DFT results

At the DFT-PBEsol level, a neutral missing Se atom in a sheet of BiSbSeTe2 (35 atoms/cell) shows an ionization potential of 4.7 eV. At the r2SCAN+D3(BJ)-ATM level, Ga2AsSb(11-20) (P3m1) (4.2-Å-thick slab) shows an ionization potential of 5.5 eV. According to PBE+D3(BJ), an atomically thin sheet of AgNO2 (Imm2) (layer count 1) has an ionization potential of 6.3 eV. At the PBE+D3(BJ) level, a sheet of InGaSe2 (P3m1) (4 layers) (remark: doubtful) shows an ionization potential of 5.6 eV. At the PBE+D3(BJ) level, a (110) thin film of Na2Te (t ≈ 8 Å, outermost Na atoms replaced with K) shows an ionization potential of 3.5 eV. At the SCAN level, In3PAs2(100) (Imm2) (8.5-Å-thick slab) shows an ionization potential of 5.2 eV. According to PBE0@PBE, Li3PS4(100) (I-42m) (13.9-Å-thick slab) has an ionization potential of 6.8 eV. According to DFT-PBEsol, a (110) thin film of InN (~11 Å thick) has an ionization potential of 5.3 eV. According to DFT-PBEsol, SnSSe(110) (I41md) (7.9-Å-thick slab) has an ionization potential of 5.8 eV. At the WC level, the (110) surface of orthorhombic tridymite (SiO2) (C2221) (4.4 Å film) shows an ionization potential of 8.4 eV. Experiment gives SiO2 (amorphous) an ionisation energy of 9.4 eV. According to DFT-PBEsol, an atomically thin sheet of GeSiO3 has an ionization potential of 5.9 eV. At the PBE+D3(BJ) level, an atomically thin sheet of BiSbTe3 (R3m) (number of layers: 2) (remark: doubtful) shows an ionization potential of 4.8 eV. According to DFT-PBEsol, Zn2SeTe(11-20) (P3m1) (6.2-Å-thick slab) has an ionization potential of 5.6 eV. According to DFT (LDA), an atomically thin sheet of Bi3SbTe6 (Cm) (layer count 1) has an ionization potential of 5.4 eV. According to DFT (LDA), Cl substituting for Se in a sheet of MoSSe (12.5% Cl) has an ionization potential of 4.3 eV. At the DFT-PBEsol level, HfTiO4(100) (P21) (14.6-Å-thick slab) shows an ionization potential of 7.3 eV.